cubic Al<sub>2</sub>Pt [No. 225], fluorite type, uniaxial deformation normal to (111), transverse strains held at zero by DFT-r2SCAN → longitudinal modulus (at small strain) 210 GPa